First-principles data

According to r²SCAN+U+rVV10, ZrVCl6 [P-31c] has an effective mass of conduction electrons within the a–b plane of 3.7 m₀.